compound; space group; system; method; remark; result
wurtzite GaN; P63mc, No. 186; Ge(N), μ_tot(q = 0) = 1 μB, μ_tot(q = -1) = 0 μB; DFT-HSE06; such barriers missed their lab check, and real ones can be far lower; "classical capture barrier from the configuration-coordinate curves (electron capture at charge 0) 0.28 eV; Marcus capture barrier (electron capture at charge 0) 0.32 eV; Marcus capture barrier (hole capture at charge -1) 0.81 eV"
diamond-cubic Ge; Fd-3m, No. 227; Pt(Ge), μ_tot(q = 0) = 0 μB, μ_tot(q = -1) = 1 μB; DFT-HSE06; "the spin is unsure; the carrier changes its orbital on the way; from an extrapolated curve; such barriers missed their lab check, and real ones can be far lower"; classical capture barrier from the configuration-coordinate curves (electron capture at charge 0) 0.17 eV